DFT results

tin silicide Sn<sub>2</sub>Si<sub>3</sub> (Cm, monoclinic), -2% biaxial strain in the (001) plane by r²SCAN → largest Si–ligand distance in the first coordination shell 2.613 Å, relative change in the (001) interplanar spacing 1.387 %
In3AlPAs3 (R3m), +0.75% biaxial strain in the (0001) plane by PET-OMat-S+D3(BJ) (machine-learned potential) → strain energy 1.064 meV per atom, average in-plane stress (σ<sub>xx</sub> + σ<sub>yy</sub>)/2 (tensile > 0) 0.886 GPa